Within DFT-r2SCAN, tetragonal Sr$_{2}$Ti$_{2}$Sb$_{2}$OF$_{2}$ (#139) is found to have a nearest-neighbour Ti–O distance of 2.06 Å, a nearest-neighbour Sr–F distance of 2.48 Å and a nearest-neighbour Ti–Sb distance of 2.88 Å.

The (100) surface plane of tetragonal NbTe$_{4}$ (niobium tetratelluride) (#124) (top layer Te, then Te and Nb) was studied in r2SCAN+rVV10, where its change in distance of the outermost Te atoms from the slab midplane on relaxation equals -0.05 Å.

A Si–Ti defect pair (Si$_\text{Hf}$–Ti$_\text{Hf}$) in orthorhombic HfO$_{2}$ (hafnium dioxide) (#29) was studied in DFT-r2SCAN, where its E(1+/0) - E$_{VBM}$ equals 0.19 eV, its acceptor ionization energy (0/1−) equals 3.43 eV, its E(1−/2−) - E$_{VBM}$ equals 4.30 eV and its E(2−/3−) - E$_{VBM}$ equals 4.38 eV.

Interstitial H in SrZrO3 (Pnma) was studied in DFT-HSE06, where its E(1+/1−) - E$_{VBM}$ equals 4.18 eV and its E$_{CBM}$ - E(1+/1−) equals 1.13 eV.

Within DFT-r2SCAN, monoclinic Ba$_{6}$Si$_{2}$O(001) surface (#14) (top layer half a layer of O, then 2 Ba, from the bulk band edges) is found to have an E$_{vac}$ − E$_{CBM}$ of 2.01 eV.

hexagonal Y$_{3}$CoAlS$_{7}$(10$\bar{1}$0) surface (#173) (top layer half a layer of Co, then S, S, S, Y, Y, S, AlS, Y, S, S, S, S, Y, AlS, S, Y, Y, S, S, S and 2 Co) was studied in DFT-r2SCAN, where its surface energy equals 0.64 J m⁻².

Sb on Te's site in YAlTeO6 (P-31c) was studied in r2SCAN with HSE06 band edges (remark: further charges may be stable), where its zero-phonon transition energy for electron capture by the q = 0 defect equals 4.07 eV, its Franck-Condon shift d$_{FC}$ for capture of an electron by a center of charge 0 equals 1.31 eV, its average phonon energy for electron capture in charge state 0 equals 57 meV, its HR factor S, lower limit (e⁻ capture, charge state 0) equals 23.1, its classical NMP barrier (e⁻ capture, initial charge state 0) equals 1.45 eV and its luminescence band maximum for radiative capture of an electron by the defect with charge 0 equals 2.76 eV.

Within DFT-r2SCAN, hexagonal BaSn$_{3}$O$_{4}$(11$\bar{2}$0) surface (#190) (top layer Sn, then Sn and 2 O and, on the other side, top layer BaO, then Sn) is found to have an average surface energy of the two slab faces of 0.45 J m⁻², an energy of the lowest unoccupied surface state below the CBM of 0.49 eV and a mean surface stress (f$_{xx}$ + f$_{yy}$)/2 (tension positive) of -0.1 N/m.

Within DFT-r2SCAN, the (101) surface plane of tetragonal GdNbO$_{4}$ (gadolinium orthoniobate) (#88) (top layer GdO, then O) is found to have an E$_{SS}$ − E$_{V}$ (filled surface states) of 0.10 eV, an energy of the lowest unoccupied surface state below the CBM of 0.11 eV and a directionally averaged tensile surface stress of 1.4 N/m.

Within DFT-r2SCAN, orthorhombic MnFe$_{5}$Al$_{6}$(001) surface (#65) (top layer MnFe$_{2}$, then 3 Al and, on the other side, top layer 3 Al, then 3 Fe) is found to have an average surface energy of the two slab faces of 2.40 J m⁻² and a mean surface stress (f$_{xx}$ + f$_{yy}$)/2 (tension positive) of 0.4 N/m.

The (112) surface plane of orthorhombic BiPS$_{4}$ (bismuth tetrathiophosphate) (#73) (top layer S, then S, half a layer of S and 2 S and, on the other side, top layer 2 S, then half a layer of S and 2 S) was studied in r2SCAN+rVV10, where its average surface energy of the two slab faces equals 0.27 J m⁻² and its mean surface stress (f$_{xx}$ + f$_{yy}$)/2 (tension positive) equals 0.2 N/m.

A Ba monovacancy (V$_\text{Ba}$) in monoclinic BaO$_{2}$ (barium dioxide) (#15) was studied in r2SCAN with HSE06 band edges (remark: further charges may be stable), where its E(1−/2−) - E$_{VBM}$ equals 1.20 eV and its E$_{CBM}$ - E(1−/2−) equals 3.79 eV.

An O dopant on an As site (O$_\text{As}$) in orthorhombic K$_{2}$LiInAs$_{2}$ (#64) (Wyckoff position 8f (0, 0.1, 0.23)) was studied in DFT-HSE06 (remark: further charges may be stable), where its E(1+/1−) - E$_{VBM}$ equals 1.29 eV and its E$_{CBM}$ - E(1+/1−) equals 0.13 eV.

orthorhombic NbS$_{2}$ (niobium disulphide) (#63) was studied in DFT-HSE06, where its calculated single-layer band gap equals 0.69 eV.

The (0001) surface of Fe6Si (R-3m) (ending in half a plane of Si over Fe) was studied in DFT-r2SCAN, where its directionally averaged tensile surface stress equals 1.7 N/m.

Within DFT-HSE06, the (100) surface plane of orthorhombic Cs$_{2}$WS$_{4}$ (cesium tetrathiotungstate) (#62) (top layer CsS$_{2}$, then S, half a layer of W and CsS, from the bulk band edges) is found to have an E$_{vac}$ − E$_{CBM}$ of 3.21 eV.

Within r2SCAN with HSE06 band edges, a Fe dopant on a Zn site (Fe$_\text{Zn}$) in chalcopyrite ZGP (#122) is found to have an E(1+/0) - E$_{VBM}$ of 0.16 eV, a donor ionization energy (1+/0) of 1.73 eV, an acceptor ionization energy (0/1−) of 0.98 eV and an E$_{CBM}$ - E(0/1−) of 0.91 eV.

spinel CdSc$_{2}$Se$_{4}$(110) surface (top layer half a layer of Sc, then Se, from the bulk band edges) was studied in r2SCAN+rVV10, where its VBM depth below vacuum equals 5.22 eV.

Within DFT-r2SCAN, the (010) surface of Sr3Au4Si4 (Immm) (ending in Sr3Au4Si4 over Sr3Au4Si4) is found to have a surface energy of 0.98 J m⁻².

An Ag–Cl defect pair (Ag$_\text{Zn}$–Cl$_\text{S}$) in zinc-blende ZnS was studied in DFT-r2SCAN, where its binding energy ((Ag$_\text{Zn}$–Cl$_\text{S}$) (q = +1) formed from Ag$_\text{Zn}$ (q = 0) + Cl$_\text{S}$ (q = +1), positive if bound) equals 0.36 eV and its binding energy ((Ag$_\text{Zn}$–Cl$_\text{S}$) (q = 0) formed from Ag$_\text{Zn}$ (q = -1) + Cl$_\text{S}$ (q = +1), positive if bound) equals 0.73 eV.

Within DFT-r2SCAN, trigonal CoPdSb$_{2}$(10$\bar{1}$1) surface (#164) (top layer half a layer of Co, then Sb) is found to have a surface energy of 1.00 J m⁻².

The (001) surface plane of hocartite (Ag$_{2}$FeSnS$_{4}$) (top layer half a layer of Ag, then 2 S, pattern: 2 of 2 that end so, from the bulk band edges) was studied in DFT-HSE06, where its E$_{vac}$ − E$_{CBM}$ equals 4.00 eV.

Within PBE0, La on Zr's site next to N on O's site in HfZrO4 (Pc) (an ordered alloy) is found to have an E(2+/1+) - E$_{VBM}$ of 2.16 eV, an E(1+/0) - E$_{VBM}$ of 2.32 eV and an E(0/2−) - E$_{VBM}$ of 2.69 eV.

Within DFT-HSE06, Si on Ge's site next to a vacancy of O in rutile GeO2 (P42/mnm) is found to have a metastable E(2+/1+) - E$_{VBM}$ of 2.85 eV, a metastable E$_{CBM}$ - E(2+/1+) of 0.89 eV, a metastable E(1+/0) - E$_{VBM}$ of 2.53 eV and a metastable donor ionization energy (1+/0) of 1.21 eV.

hexagonal Ba$_{3}$N(10$\bar{1}$0) surface (#193) (top layer Ba, then BaN) was studied in r2SCAN+rVV10, where its directionally averaged tensile surface stress equals 0.2 N/m.

Within DFT-r2SCAN, the interchange of one O atom and one S atom in rhombohedral Rh$_{2}$(SO$_{4}$)$_{3}$ (rhodium sulphate) (#148) (charge: 0) (remark: ends as another defect, in which an exchanged atom lies far from the site that it was given) is found to have an antisite pair formation energy (nearby sites) of 7.18 eV.

Within r2SCAN+rVV10 with HSE06 band edges, a Br interstitial (Br$_\text{i}$) in orthorhombic SrThBr$_{6}$ (#51) is found to have a 0–0 transition energy for hole capture starting from charge state -1 of 2.20 eV, a relaxation energy for hole capture in charge state -1 of 0.73 eV, a mean energy of the phonons coupled to hole capture by a centre of charge -1 of 16 meV, a S (Huang–Rhys, lower bound) for h⁺ capture at q = -1 of 46.4, a classical activation barrier to radiationless hole capture at a centre of charge -1 of 0.75 eV and a peak emission energy E$_{em}$ for hole capture at charge -1 (if radiative) of 1.47 eV.

Interstitial H (H$_\text{i}$) in monoclinic Ac$_{3}$Si$_{2}$S$_{8}$I (#15) (in the growth regime where the defect forms most readily) was studied in r2SCAN+rVV10 with HSE06 band edges, where its energy of defect formation with the Fermi level at the gap centre equals 1.61 eV.

Within DFT-HSE06, an O interstitial (O$_\text{i}$) in monoclinic zirconium oxide (#14) (remark: further charges may be stable) is found to have an E(2+/0) - E$_{VBM}$ of 1.00 eV, an E$_{CBM}$ - E(2+/0) of 4.26 eV, an E(0/2−) - E$_{VBM}$ of 2.50 eV and an E$_{CBM}$ - E(0/2−) of 2.76 eV.

Within DFT-r2SCAN, farringtonite tribasic magnesium phosphate(011) surface (#14) (top layer O, then Mg, O, P and O) is found to have a surface energy of 0.77 J m⁻².

Within DFT-r2SCAN, the (001) surface of Sc4Pd3Cu (P4/mmm) (ending in Sc over Pd, Sc, Pd, Sc and Pd) is found to have an electron work function of 3.71 eV.

A random alloy of GdTi0.625Sc0.375O3 (Pnma) was studied in r2SCAN+U, where its avg. NN spacing (Ti–O) equals 2.06 Å and its avg. NN spacing (Sc–O) equals 2.09 Å.